First-principles data

[r²SCAN] amorphous InGaZnO4 quenched at 3 K/ps, O atom (bonded to 1 In, 1 Ga and 2 Zn; 3.25 Å from the defect) at an O vacancy (charge 0; the missing O was bonded to 2 Ga and 2 Zn; nearest metals Ga at 1.5 Å, Zn at 1.8 Å, Zn at 1.9 Å, Ga at 2.4 Å and Zn at 3.5 Å) (remark: such values missed their lab check; a learned potential made the glass): ¹⁷O QCC (C_Q) = -2.36 MHz, η (EFG) = 0.82